Formula & Case & Theory & Remark & Energy of the transition state less that on the clean surface, both relative to the gas [eV] \\
\hline
CH$_3$CH$_2$I* → C$_2$H$_5$* + I* step on the (0001) facet of Ru precovered with 1.3 DMBD per nm² & 1.59 nm² cell, dmbd: 2,3-dimethylbutadiene & optB88-vdW//rev-vdW-DF2 & the same calculation in rev-vdW-DF2 missed its lab check on clean surfaces' barriers; the clean surface's cell may differ in width; further bonds break past the saddle & 0.15 \\